Simulation summary

We ran transition-state theory on PBEsol with r²SCAN+rVV10's prefactor on an isolated Co adatom on Cu(100) whose top layer contains Bi at a fraction of 1/4 (remark: not checked against measurements; the adatom is metastable, as it's lower once it enters or rearranges the surface; the added element's arrangement is assumed) and found that its rate per path of hopping in the easiest direction (25 °C) is 3500 s⁻¹, its rate per path of hopping in the easiest direction (100 °C) is 220000 s⁻¹, its rate per path of hopping in the easiest direction (250 °C) is 2.5e+07 s⁻¹ and its rate per path of hopping in the easiest direction (400 °C) is 3.4e+08 s⁻¹.